First-principles data

When Ag-site Cd in AgYS$_2$ (space group P2/m) (on 1 of 8 sublattice sites) is calculated with vdW-DF3-opt2 (remark: doubtful: it includes the strain energy of another functional's geometry), the substitution energy is 0.57 eV.
We ran SevenNet-0 (machine-learned potential) on a neutral Si vacancy in CaFe2SiP (space group I4mm) (25-atom cell, from the pure elements) and found that its energy of formation is 2.55 eV.
We ran r2SCAN on Ag-site Cr in delafossite silver aluminate (space group R$\bar{3}$m) (doped with 7.69% chromium) and found that its total spin moment m$_s$ of the cell is 5 μ_B.
When a (0001) film of La2Pt6Zn (about 12 Å thick (on the ordered crystal's own axes), with Ni for the outermost Pt) is calculated with PBEsol, the average DOS within approximately ±0.2 eV of the Fermi level is 0.387 states/eV per atom.
When W$_2$Sc$_2$C$_3$(001) (space group C2/m) (10.3 Å thin film) is calculated with WC (remark: doubtful: it includes the strain energy of another functional's geometry), the surface formation energy is 2.38 J m-2.
We ran r2SCAN on SrHN(010) (space group Pnma) (9.7 Å thin film) and found that its surface formation energy is 0.85 J m-2.
We ran HSE06 on the (001) surface of BaAg2HfSe4 (space group I222) (8.5 Å film) and found that its calculated lowest direct bandgap is 2.500 eV.
When SnTa(001) (space group P2$_1$3) (5.4 Å thin film) is calculated with r2SCAN+SOC, the average DOS within approximately ±0.2 eV of the Fermi level is 0.629 states/eV per atom.
When Sr4MoVO8 (space group Cmmm) is calculated with HSE06, the average DOS within approximately ±0.4 eV of the Fermi level is 0.021 states/eV per atom, the spin polarization ratio near the Fermi energy is 73.73 % and the largest local spin magnetic moment μ$_{spin}$ is 1.468 μ_B.
When La-site Ca in pyrochlore lanthanum stannate (on 1 of 8 sublattice sites) is calculated with r2SCAN+D3(BJ)-ATM (remark: doubtful: the moment doesn't fit the electron count, so bands are partly filled on this k-mesh), the total spin moment m$_s$ of the cell is 0.779 μ_B and the largest local spin magnetic moment μ$_{spin}$ is 0.085 μ_B.
We ran HSE06 on a (100)-cut slab of Nb$_2$HfSi$_2$ (approximately 10 Å thick, indexed in the ordered unit cell, with Zr on the outermost Nb sites) and found that its calculated band gap is 0.00 eV.
When Zn substituting for Pd (next to 6 Ag, 4 Pd and 2 Sn) in Pd3Ag2Sn (space group P2/m) (1 in 12) is calculated with HSE06, the substitution energy is 0.65 eV.